Compound  Case  Theory  Remark  Result
hydroxylated m-HfO₂(1̄11) with 2.3 terminal OH, 2.3 bridging OH and 2.3 H₂O per nm²  reaction O-H* + AlCl3 → O-AlCl2* + HCl (first ligand exchange), simulation cell of area 1.31 nm²  r²SCAN+rVV10  other bonds change too; charges from the smooth valence density  Bader charge of the reacting H atom at the transition state 0.50 e; Bader charge of the reacting Al atom at the transition state 2.47 e; Bader charge of the reacting Cl atom at the transition state -0.59 e
unpassivated GaSb(110) surface  etch step *SbH2 + *SbH → *Sb + SbH3(g) (SbH3 forming from SbH2 and a neighbouring SbH; once the site has reacted with 3 HCl), in-plane cell area of 1.58 nm²  r²SCAN+rVV10  the path doesn't form the gaseous product; charges from the smooth valence density  Bader charge of the reacting H atom at the transition state -0.34 e